Computed values

[ωB97X-D3(BJ)] gaseous XeF4⁺, doublet, cation of: xenon tetrafluoride: Xe partial atomic charge (Hirshfeld) = 1.26 e, Hirshfeld charge on each F atom = -0.07 e, Hirshfeld ρs(Xe) = 0.34, spin population (Hirshfeld) of each fluorine atom = 0.17
[ωB97X-D3(BJ)] gaseous XeF4⁻, doublet, anion of: xenon tetrafluoride: Xe partial atomic charge (Hirshfeld) = 0.67 e, minimum Hirshfeld atomic charge q(F) = -0.52 e, most positive Hirshfeld charge on a single F atom = -0.31 e, Hirshfeld ρs(Xe) = 0.41, minimum Hirshfeld spin population on any F atom = 0.02, most positive spin population of an individual fluorine atom from Hirshfeld analysis = 0.28